HSE06+D3(BJ) run on Ni5SiSe2 (I4/mmm) finished: theoretical VBM–CBM gap = 0.00 eV
r2SCAN meta-GGA run on GaAl3P3As, (11-20)-oriented film, around 10 Å in thickness, indices relative to the ordered structure's axes, outermost As exchanged for Sb finished: theoretical VBM–CBM gap = 1.85 eV
HSE12s run on RhTaO4(001) slab (P2/c), thickness t = 7.7 Å finished: theoretical VBM–CBM gap = 2.11 eV
HSEsol run on Co3Si(101) slab (I4/mcm), thickness t = 4.0 Å finished: theoretical VBM–CBM gap = 0.00 eV; vs observed: bulk Co3Si (phase not stated): band gap 0 eV (metallic, no gap)
HSEsol+SOC run on HfTiNbN3 (P3m1) finished: theoretical VBM–CBM gap = 0.00 eV
HSE06 hybrid DFT run on Hf2MnRh(110) slab (P4/mmm), thickness t = 11.2 Å finished: theoretical VBM–CBM gap = 0.00 eV
DFT-LDA run on TiFePt2 (I4/mmm), (100) surface, 7.7 Å film (remark: doubtful) finished: theoretical VBM–CBM gap = 0.00 eV
r2SCAN meta-GGA run on Ir8Co (I4/mmm) finished: theoretical VBM–CBM gap = 0.00 eV
HISS run on ScAsS(100) slab (P4/nmm), thickness t = 7.3 Å finished: theoretical VBM–CBM gap = 1.38 eV
PBEsol0 run on CdGa2SiAs4 (I-42m) finished: theoretical VBM–CBM gap = 1.93 eV
BEEF-vdW run on Cs4RuO4 (I4/m) (remark: not the ground state) finished: theoretical VBM–CBM gap = 0.44 eV
HSE06 hybrid DFT run on Ga3AlAs3Sb(11-20) slab (R3m), thickness t = 10.2 Å finished: theoretical VBM–CBM gap = 1.16 eV
HSE06 hybrid DFT run on InB3N4 (P3m1), (11-20) surface, 5.5 Å film (remark: doubtful: the cells may differ in a second way, such as a distortion that only some of them made, so their differences needn't come from the stated change) finished: theoretical VBM–CBM gap = 1.96 eV
HSE06 hybrid DFT run on MgCN2(11-20) slab (R-3m), thickness t = 4.9 Å finished: theoretical VBM–CBM gap = 4.21 eV
HSE06+D3(BJ) run on ZrSnSSe3 (Pmn21), ultrathin sheet, number of layers: 2 finished: theoretical VBM–CBM gap = 0.46 eV
HISS run on Ir(11-20) slab (R-3m), thickness t = 10.8 Å finished: theoretical VBM–CBM gap = 0.00 eV; vs observed: bulk Ir (phase not stated): band gap 0 eV (metallic, no gap)